{"formula": "tetragonal YRu₂GeAs", "sg": "I4mm", "xc": "HSE03", "computed Eg [eV]": 0.00}
{"formula": "tetragonal Ru₂Co₂PtNi", "sg": "P4/mmm", "xc": "HSEsol", "lowest ω_opt(Γ) (< 0 if imaginary) [1/cm]": 103.6}
{"formula": "InGa2Al2Sb5", "sg": "I-4m2", "xc": "M08-SO", "computed Eg [eV]": 2.07}
{"formula": "ZnZr", "sg": "P-3m1", "case": "on the lattice of MgZr", "xc": "r²SCAN", "bulk resistivity × MFP, basal plane [10⁻¹⁶ Ω m²]": 15.01, "ρ0λ along c [10⁻¹⁶ Ω m²]": 27.76}
{"formula": "VSi", "sg": "Pnma", "case": "on the lattice of TiSi", "xc": "r²SCAN", "remark": "without LO-TO splitting", "highest phonon wavenumber at q = 0 (without LO–TO splitting) [1/cm]": 403}
{"formula": "tetragonal ordered Hf₀.₅Zr₀.₅SnAs", "sg": "P4mm", "xc": "SevenNet-l3i5 (machine-learned potential)", "polycrystalline shear modulus in the Voigt-Reuss-Hill approximation [GPa]": 28.68, "isotropic Young's modulus in the Voigt–Reuss–Hill (VRH) scheme [GPa]": 79.24, "elastic stiffness constant C11 [GPa]": 155.6, "elastic stiffness constant C12 [GPa]": 108.7, "elastic stiffness constant C13 [GPa]": 80.99, "elastic stiffness constant C33 [GPa]": 152.4}
{"formula": "monoclinic CaCdSn₃O₈", "sg": "Cm", "xc": "GGA-PBEsol", "polycrystalline shear modulus in the Voigt-Reuss-Hill approximation [GPa]": 41.14, "isotropic Young's modulus in the Voigt–Reuss–Hill (VRH) scheme [GPa]": 110.5, "Poisson's ratio (Hill)": 0.343, "polycrystalline P-wave velocity [km/s]": 5.378, "aggregate shear-wave velocity VS [km/s]": 2.631}
{"formula": "monoclinic BaSr₅Se₃Te₃", "sg": "Cm", "xc": "GGA-PBEsol", "bulk modulus B [GPa]": 39}
{"formula": "TaVMoRh", "sg": "F-43m", "xc": "r²SCAN", "room-temperature resistivity [micro-ohm cm]": 52.0}
{"formula": "tetragonal Zn₃WN₄", "sg": "I-42m", "xc": "GGA-PBEsol", "E_f [eV per atom]": -0.32}
{"formula": "tetragonal Ba₃AlO₅", "sg": "I4/mcm", "xc": "GGA-PBEsol", "E_f [eV per atom]": -2.66}
{"formula": "triclinic AsTeS₂", "sg": "P1", "xc": "HSE06+D3(BJ)", "average electron effective mass [m_e]": 0.23}
{"formula": "tetragonal Ca₄ZnO₅", "sg": "I4", "case": "shear strain of +3.6% between the [001] and [110] directions", "xc": "vdW-DF-cx", "computed min. direct gap [eV]": 3.254}
{"formula": "rhombohedral Sr₃Sc₄O₉", "sg": "R-3", "xc": "MACE-MPA-0 (machine-learned potential)", "lowest ω_opt(Γ) (< 0 if imaginary) [1/cm]": -133.6}
{"formula": "monoclinic Cd₃Ga₃Sb₃Se₂S", "sg": "Cm", "xc": "GGA-PBEsol", "remark": "doubtful: it relaxed to a cell whose proportions differ from the given one's by over 8%", "aggregate shear-wave velocity VS [km/s]": 2.088, "θD^el [K]": 229.5}
{"formula": "tetragonal Mg₄NiZn₃", "sg": "P4/mmm", "xc": "GGA-PBEsol", "lowest ω_opt(Γ) (< 0 if imaginary) [1/cm]": 80.92}
{"formula": "tetragonal ZrInAl₂", "sg": "I-4m2", "xc": "r²SCAN", "average DOS within approximately ±0.2 eV of the Fermi level [states/eV per atom]": 0.305, "average Fermi velocity [10⁵ m/s]": 6.822, "directionally averaged bare plasma frequency [eV]": 4.714, "ħω_p,ab [eV]": 4.842, "Drude ħω_p (c-axis component) [eV]": 4.448, "product of resistivity and electron mean free path, averaged over directions [10⁻¹⁶ Ω m²]": 17.03}
{"formula": "β-Sn", "sg": "I41/amd", "case": "-0.5% uniaxial strain along [001]", "xc": "LDA+SOC", "computed Eg [eV]": 0.00, "lab value": "unstrained Sn (I41/amd): band gap 0 eV (a metal, no gap)"}
{"formula": "rhombohedral PbCdSe₂", "sg": "R3m", "xc": "r2SCAN+rVV10", "lowest ω_opt(Γ) (< 0 if imaginary) [1/cm]": 27.33}
{"formula": "monoclinic Pd₂Ag₃", "sg": "C2/m", "xc": "RPA@r2SCAN", "E_f [eV per atom]": -0.08}
{"formula": "Mg2CdHgSe4", "sg": "I-42m", "xc": "GGA-PBEsol", "atomic volume [Å³/atom]": 27.3}
{"formula": "cubic CuInSn", "sg": "F-43m", "xc": "r²SCAN", "remark": "without LO-TO splitting", "highest phonon wavenumber at q = 0 (without LO–TO splitting) [1/cm]": 147}
{"formula": "monoclinic PbS", "sg": "P2₁/m", "case": "at a pressure of 1.5 GPa", "xc": "GGA-PBEsol", "lowest ω_opt(Γ) (< 0 if imaginary) [1/cm]": 37.44}
{"formula": "monoclinic ordered RbLiCdSe₁.₅S₀.₅", "sg": "C2", "xc": "DFT-LDA", "computed Eg [eV]": 1.43}